Calculations on an O atom (bonded to 1 In, 1 Ga and 2 Zn at 1.84 to 2.25 Å) in low-density amorphous InGaZnO₄ (4.75 g/cm³) (melt-quench model no. 6, without defects) with LAK on r2SCAN geometries (remark: such values missed their lab check; a learned potential made the glass) yield an electric quadrupole coupling constant C_Q of the O-17 nucleus of -2.57 MHz.